Simulation summary

compound, space group, functional, remark, excess enthalpy over a mechanical mixture of P63/mmc ScZn₂ and P63/mmc AgZn₂ [meV/atom]
trigonal Sc-Ag-Zn compound Sc₃AgZn₈, P3m1, DFT (PBEsol), doubtful, -35.37